DFT results

NiAl (space group Pm-3m), free-standing 0.61 nm thick (110) film, 3 atomic layers, with 8.6 N atoms/nm² adsorbed in an ordered layer on the top face, 300 K, current along [001] by PBEsol on rescaled r2SCAN geometries (remark: not checked against measurements) → ballistic conductance per unit width for a Fermi level shift of -0.2 eV 5.19 G₀/nm, ballistic conductance per unit width for a Fermi level shift of -0.1 eV 4.73 G₀/nm, ballistic conductance per unit width for a Fermi level shift of +0.1 eV 6.49 G₀/nm, ballistic conductance per unit width for a Fermi level shift of +0.2 eV 6.29 G₀/nm
gas-phase reaction AsH2(nPr) → AsH + C3H8 by ωB97M(2)//PBE0-D3(BJ) (remark: not checked against measurements; the products need a change of spin) → one-step activation enthalpy at 298 K 203.4 kJ mol⁻¹
β-Si3N4(0001) with 6.0 OH and 6.0 NH per nm², reaction Ru(cymene)(chd) → Ru(cymene)* + chd (Ru(cymene)(chd) = (1,3-cyclohexadiene)(p-cymene)ruthenium), 1.50 nm² cell, gas at 10 Pa by transition-state theory on optB88-vdW//r2SCAN+rVV10 (remark: r2SCAN+rVV10 missed its lab check on sticking probabilities; a lower path may exist; from a constrained structure, not a true saddle; the slab has a lower form; with estimated vibrations) → log10 of the net rate per site in s⁻¹ at 150 °C, for this reaction in the absence of competing ones -28.1, log10 of the net rate per site in s⁻¹ at 250 °C, for this reaction in the absence of competing ones -22.9, log10 of the net rate per site in s⁻¹ at 350 °C, for this reaction in the absence of competing ones -19.4, log10 of the net rate per site in s⁻¹ at 450 °C, for this reaction in the absence of competing ones -16.9
Si, Sb substitutional adjacent to Cl at an interstitial site, net spin moment: 0 μB for charge +2, 1 μB for charge +1 by DD-r2SCAN (remark: one charge is never the lowest (negative U); the pair isn't bound at some charges; such values missed their lab check) → structural relaxation energy of the q = +2 state from the atomic positions of the q = +1 state 0.30 eV, electron–phonon coupling strength (Huang–Rhys factor) in charge state +2, from the geometry of charge state +1 12, accepting-mode phonon energy ħΩ for charge state +2, along the +2/+1 configuration coordinate 26 meV, accepting-mode phonon energy ħΩ for charge state +1, along the +2/+1 configuration coordinate 17 meV, emission bandwidth at 0 K for hole capture by a center of charge +1 0.20 eV